rhombohedral IrRe3Si4 (R3, rhombohedral) by DFT (r2SCAN) => formation energy -0.37 eV per atom
rhombohedral Sb2O3F3 (R32, rhombohedral) by r2SCAN+rVV10 => density 5.18 g/cm³, energy above competing phases 155 meV/atom, cohesive energy 3.92 eV/atom, states at Fermi level 0.13 per eV per atom
rhombohedral Al10MgO16 (R3m, rhombohedral) by DFT (r2SCAN) => shear modulus 113 GPa, Young's modulus 287 GPa
B2AsP (I-42d) by DFT (r2SCAN) => volume 12.6 Å³ per atom
tetragonal SnCd5Li6Sb4 (I-4, tetragonal) by r2SCAN, of the electrons alone, at long wavelengths => refractive index 3.804, birefringence 0.069
Ca3ThGe4 (Pmm2) by DFT (r2SCAN) => density 5.39 g/cm³, energy above competing phases 71 meV/atom, cohesive energy 4.19 eV/atom, states at Fermi level 0.43 per eV per atom
monoclinic GeSb2Te4 (C2/m, monoclinic), (0 0 1) surface by r2SCAN+rVV10 => ionization energy 4.61 eV
rhombohedral ScSbTe3 (R-3, rhombohedral) by r2SCAN+D4 => density 5.58 g/cm³, energy above competing phases 101 meV/atom
rhombohedral Sn3Co4LaSb9 (R3, rhombohedral), temperature: 600, bands: hse06, carriers: electrons, doping: 19 by r2SCAN's bands fitted to HSE06's (with spin-orbit coupling) => band gap of the bands used, in HSE06 with spin-orbit coupling 0.40 eV
monoclinic GaGeO2N (C2/m, monoclinic) by DFT (r2SCAN) => theoretical band gap 2.33 eV
cubic Ni2Tl2O7 (Fd-3m, cubic) by r2SCAN+U => theoretical band gap 1.19 eV
rhombohedral InMoB2O6 (R-3, rhombohedral) by r2SCAN+U => magnetic moment 0.00 μB per atom
tetragonal AlHg2CuTe4 (I-42m, tetragonal) by hybrid DFT (HSE06) => volume 31.3 Å³ per atom
stannite Cu2ZnSiTe4 (I-42m), temperature: 300 by DFT (r2SCAN) => lattice thermal conductivity along c at 300 K by the Boltzmann equation in r2SCAN 7.15 W/(m K)
cubic Zr2Y2O7 (Fd-3m, cubic) by r2SCAN0 (remark: without LO-TO splitting) => highest zone-center phonon 806 cm⁻¹
triclinic Sn4AlNaGe (P1, triclinic), temperature: 300 by r2SCAN+rVV10 => lattice thermal conductivity along c at 300 K by the Boltzmann equation in r2SCAN 2.30 W/(m K)
monoclinic Sn2Y3SbTe8 (C2/m, monoclinic) by r2SCAN+rVV10 (remark: without LO-TO splitting) => highest zone-center phonon 179 cm⁻¹
Ω-MoU2 by r2SCAN+rVV10 => formation energy 0.04 eV per atom
trigonal VF2 (P-3m1, trigonal), temperature: 300 by r2SCAN+U+rVV10 (remark: without scattering by spins) => lattice thermal conductivity in r2SCAN+U with dispersion forces at 300 K in the best direction 33.0 W/(m K), mean lattice thermal conductivity with one isotope of each element at 300 K by the Boltzmann equation in r2SCAN+U 23.30 W/(m K), lattice thermal conductivity along a at 300 K by the Boltzmann equation in r2SCAN+U 33.03 W/(m K), lattice thermal conductivity along b at 300 K by the Boltzmann equation in r2SCAN+U 33.03 W/(m K), lattice thermal conductivity along c at 300 K by the Boltzmann equation in r2SCAN+U 3.84 W/(m K)
orthorhombic In3Li2NaSe3S3 (I2_12_12_1, orthorhombic) by TASK => theoretical excess of the least direct gap over the band gap in TASK 0.00 eV
rhombohedral NbFeCa2O6 (R3, rhombohedral) by r2SCAN+U => density 4.53 g/cm³, energy above competing phases 20 meV/atom
LaSiBO5 (P31) by DFT (r2SCAN) => share of the positive part of the expansion at 300 K that modes with a negative Grüneisen parameter cancel, by r2SCAN 2 %, mean linear thermal expansion at 300 K in the full quasi-harmonic approximation by r2SCAN 3.7 10⁻⁶/K
tetragonal AuPd3Fe4 (I4/mmm, tetragonal) by DFT (r2SCAN) => shear modulus 72 GPa, Young's modulus 190 GPa
trigonal ThLaBaTe3 (P3m1, trigonal) by DFT (r2SCAN) => magnetic moment 0.00 μB per atom